Computed values

Crystal  Symmetry  Functional  Density of states at the Fermi level [per eV per atom]
Ni<sub>6</sub>RhPd  P4/mmm  r2SCAN  1.07
Sr<sub>2</sub>Ag<sub>3</sub>Sn<sub>4</sub>Ge  P-4m2  r2SCAN  0.36
ordered LaPd<sub>2</sub>In<sub>0.5</sub>Ga<sub>1.5</sub>  P-4m2  r2SCAN  0.64
CuAu<sub>8</sub>Si<sub>2</sub>  Immm  r2SCAN  0.30
CeScSi<sub>3</sub>  Cmcm  r2SCAN  0.67
La2Pd5Ga5  Pmmm  r2SCAN  0.52
TbNi2P2  I4/mmm  r2SCAN  0.31
Sc<sub>3</sub>RuIn<sub>3</sub>Si<sub>2</sub>  P-62m  r2SCAN  0.31